Computed values

We ran LAK on r2SCAN geometries on an O atom (bonded to 2 Ga and 2 Zn; to 1 Ga and 2 Zn without the defect; 2.33 Å from the defect) at an O vacancy holding one H (charge +1; as H on metal; the missing O was bonded to 2 Ga and 2 Zn; nearest metals Zn at 1.6 Å, Zn at 2.2 Å, Ga at 2.3 Å, Ga at 2.6 Å and Ga at 3.5 Å) in InGaZnO4 (amorphous, quench rate = 3 K/ps) (remark: such values missed their lab check; a learned potential made the glass) and found that its quadrupole coupling C_Q of ¹⁷O is -1.21 MHz. We ran rev-vdW-DF2 on the reaction Ru(acac)3(g) + 3/2 Si2H6(g) → Ru(s) + 3 SiH3OC(CH3)(CHC(CH3)(O))(g) (acac: acetylacetonate) (remark: this method missed its lab check, putting depositions too far uphill) and found that its electronic reaction energy is -1.79 eV, its reaction free energy with each gas at 1 bar (200 °C) is -2.24 eV, its reaction free energy with each gas at 1 bar (300 °C) is -2.34 eV and its reaction free energy with each gas at 1 bar (400 °C) is -2.44 eV. We ran ωB97M-V/C-PCM//B3LYP-D4 on hydrolytic cleavage of the germanium–silicon bond of the SiGe model compound Ge(SiH3)(OH)2-SiH3 facilitated by aqueous H3PO4 (3 additional explicit water molecules, 1 M etchant, direct pathway without adduct formation) (remark: this method missed its lab check) and found that its Gibbs energy of the reactant complex relative to the separated reactants (25 °C) is 2.7 kJ/mol, its Gibbs energy of the first transition state relative to the separated reactants (Ge-O forms, Ge-Si breaks and H transfer, 25 °C) is 193.2 kJ/mol, its Gibbs energy of the intermediate relative to the separated reactants (with the bond broken and a new group on the center, 25 °C) is 179.2 kJ/mol, its Gibbs energy of the second transition state relative to the separated reactants (H transfer, 25 °C) is 186.3 kJ/mol and its Gibbs energy of the product complex relative to the separated reactants (25 °C) is 2.3 kJ/mol. We ran DD-r2SCAN on In_{As} in CuAu-I ordered GaInAs2 (space group No. 115) (total magnetization (μB): 1 for q = +1, 0 for q = 0) (remark: from an extrapolated curve; such barriers missed their lab check, and real ones can be far lower) and found that its classical capture barrier from the configuration-coordinate curves (hole capture at charge 0) is 0.00 eV.